Calculated properties

* AlCuHf2 (P4/mmm, no. 123): DFT-PBEsol D_calc 10.83 g cm⁻³, mean nearest-neighbour distance 2.820 Å, lattice constant a 2.988 Å, lattice constant c 7.681 Å, mean distance d_avg of the 12 nearest atoms from the Hf site 2.900 Å
* IrPtAl2 (P4/mmm): DFT-PBEsol B_0 222 GPa